bilayer of a-HfO2 on top of a-In2O3, O atom (bonded to 1 H at 0.98 Å and 3 In at 2.11 to 2.34 Å; bonded to the added H; 2.3 Å into the amorphous In2O3 from the interface) at an O vacancy with added NH (charge +4; 1.3 Å into the amorphous In2O3 from the interface) in a stack
functional: HSE06 ΔSCF
remark: atoms' shifts narrowly missed their lab check; one small model of the interface; includes a wider rearrangement of the stack; atoms move off their sites; the passivant doesn't stay bonded at the defect
O 1s binding energy shift relative to the average inside the defect-free amorphous In2O3: 2.25 eV

gas-phase dissociative electron attachment e⁻ + Se(NMe2) → Se + NMe2⁻
functional: B2GP-PLYP-D3(BJ)//ωB97X-D3(BJ)
remark: not checked against measurements
thermodynamic threshold (T = 0 K): 2.03 eV

alpha-Ga2O3, As dopant on a Ga site, neutral
functional: HSE06 hybrid DFT
on-site force constant of As along the softest direction: 14.2 eV/Å²
As self-force constant in the principal direction of intermediate stiffness: 15.4 eV/Å²
largest eigenvalue of the on-site force-constant matrix of As: 15.6 eV/Å²

CH2CNH on Si-terminated TaSi2(10-12)
functional: rev-vdW-DF2
d(C–N) in the adsorbate: 1.46 Å
d(N–H) in the adsorbate: 1.03 Å

the gas-phase dissociative electron attachment e⁻ + SnF3I → SnF3 + I⁻
functional: CCSD(T)//ωB97X-D3(BJ)
remark: not checked against measurements
thermodynamic threshold (T = 0 K): -0.41 eV

Cr-doped polar orthorhombic Hf0.5Zr0.5O2 (Pca2₁) with Cr on 6.25% of cation sites and charge-compensating vacancies on 1.56% of O sites, stress-free, one quasi-random Hf15Zr15Cr2O63 cell, single domain, axis 1 the long one and 3 along the polarization as counted from fluorite
functional: DFT-LDA
remark: not checked against measurements
elastic stiffness constant C11: 381 GPa
elastic stiffness constant C22: 392 GPa
elastic stiffness constant C33: 370 GPa
elastic stiffness constant C23: 135 GPa
elastic stiffness constant C13: 128 GPa
elastic stiffness constant C12: 161 GPa

HfF4 (100) surface, reaction HfI2* + F* + SiI4(g) → HfI3* + SiFI3(g) at a top Hf atom (originally bonded to 6 F), 1.52 nm² cell
functional: RPBE//r2SCAN+rVV10
remark: not checked against measurements; a state may be metastable
ligand uptake energy (negative = exothermic): 0.74 eV

hydroxylated monoclinic HfO2(-111) surface (2.3 terminal OH/nm², 2.3 bridging OH/nm²), N atom (in C6H18HfN3; bonded to 2 C and Hf, and to Hf of the surface; one of 2 alike) of the adsorbed product of the step O-H* + HfCp(NMe2)3 → O-Hf(NMe2)3* + CpH, coverage 0.76 per nm²
functional: HSE06 ΔSCF on r2SCAN+rVV10 geometries
remark: its lab check passed, but had no case like this; the product may have lower forms
nitrogen 1s ionisation energy referred to the adsorbate-free surface's vacuum level after calibration against a single measured line: 403.19 eV

dissociation step *C2H5 → *CH3 + *CH2 on the (0001) facet of Ru
functional: harmonic transition-state theory on RPBE//rev-vdW-DF2
decadic logarithm of the forward rate coefficient in s⁻¹ at 200 °C: 2.7
decadic logarithm of the forward rate coefficient in s⁻¹ at 300 °C: 4.6
decadic logarithm of the forward rate coefficient in s⁻¹ at 400 °C: 6.0
log10 of the backward rate constant in site⁻¹ s⁻¹ at 300 °C and unit coverages: 2.5

W(110) with adsorbed CNH2
functional: rev-vdW-DF2
smallest bond length between C of the adsorbate and W of the surface: 2.06 Å
smallest bond length between N of the adsorbate and W of the surface: 2.29 Å
d(C–N) in the adsorbate: 1.42 Å
d(N–H) in the adsorbate: 1.02 Å

amorphous In-Ga-Zn-O (In:Ga:Zn = 2:1:1), H atom (neighbours In at 1.79 Å (which has 5 O), Zn at 1.95 Å (4 O); nearest O at 2.47 and 2.50 Å) at interstitial H (charge -1; as H on metal; nearest metals In at 1.8 Å, Zn at 2.0 Å, In at 2.8 Å, In at 2.9 Å and Ga at 2.9 Å)
functional: LAK on r2SCAN geometries
remark: such values missed their lab check, which had only other elements; a learned potential made the glass; usually not the lowest form at this charge
²H quadrupole coupling constant C_Q: 0.066 MHz
asymmetry parameter η of the electric field gradient tensor: 0.12

amorphous Si3N4 with 4.3×10¹⁴ cm⁻² NH2 and 4.3×10¹⁴ cm⁻² NH, reaction [C5H7O2]* + Hf(NMe2)4 → NMe2* + [C5H7O2]Hf(NMe2)3 (Hf(NMe2)4 = tetrakis(dimethylamido)hafnium) at a full inhibitor layer of acetylacetone (enol) (bound by Hacac + NH2* → C5H7O2* + NH3; 3.4 per nm²), less one molecule per cell,, 1.16 nm² cell
functional: optB88-vdW//r2SCAN+rVV10
remark: not checked against measurements; from a constrained structure, not a true saddle; its edge-sharing tetrahedra may be unusually reactive; one patch of a glass that a learned potential made; the slab has a lower form
ETS − E(separated reactants): 2.77 eV
energy barrier with respect to the adsorbed state: 3.99 eV